Computed values

* LaYC4 (P4/nmm), 2 + 2 superlattice: PBEsol ΔHf -0.16 eV/atom
* La2MgPb (Fm-3m, cubic): PET-MAD-S 1.6 (machine-learned potential) ΔHf -0.45 eV/atom
* Sc4AuAg2Cd (R-3m, rhombohedral): AM05 (remark: doubtful: it includes the strain energy of another functional's geometry) ΔHf -0.43 eV/atom
* Sr3Pb3Sn2O2 (R-3m, rhombohedral), superlattice with 1/1 periodicity: SevenNet-0 (machine-learned potential) ΔHf -1.02 eV/atom
* Zr6GeBi2 (P-6, hexagonal): r2SCAN ΔHf -0.49 eV/atom
* Nb2CoIrSi2 (P-4m2), 2 + 2 superlattice: LDA ΔHf -0.70 eV/atom
* PdPtB (Pmn21, orthorhombic), superlattice with 1/1 periodicity: PBEsol ΔHf -0.29 eV/atom
* Sr2Al2Sn3 (C2/m, monoclinic): rMS-RPBEl (remark: doubtful: it includes the strain energy of another functional's geometry) ΔHf -0.35 eV/atom
* Ir2GaGe (Pmc21, orthorhombic), superlattice with 1/1 periodicity: LAK (remark: doubtful: it includes the strain energy of another functional's geometry) ΔHf -0.36 eV/atom
* CrCoAl (I4mm, tetragonal): RPA@r2SCAN (remark: doubtful: it includes the strain energy of another functional's geometry) ΔHf -0.14 eV/atom
* MoAu3 (I4/mmm, tetragonal): r2SCAN (remark: doubtful) ΔHf 0.32 eV/atom
* YNi2SiGe (P4/nmm, tetragonal), superlattice with 1/1 periodicity: PBEsol ΔHf -0.85 eV/atom
* SnPbBiSbO4Cl2 (Cm, monoclinic), superlattice with 2/2 periodicity: MACE-MPA-0 (machine-learned potential) ΔHf -1.43 eV/atom
* HfZrTi2Ge2 (P4mm, tetragonal), superlattice with 1/1 periodicity: RPA@r2SCAN ΔHf -0.74 eV/atom
* TiSnS4 (P2221, orthorhombic), superlattice with 2/2 periodicity: PET-OMat-S (machine-learned potential) ΔHf -0.69 eV/atom
* WMoRuRh (P4/mmm), 2 + 2 superlattice: TM (remark: doubtful: it includes the strain energy of another functional's geometry) ΔHf -0.05 eV/atom